We ran MACE-MPA-0 (machine-learned potential) on HfPdAgAl [F-43m] and found that its bulk elastic modulus is 139 GPa.
When HoFe3Zn2 [P6/mmm] is calculated with DFT (r2SCAN), the bulk elastic modulus is 104 GPa.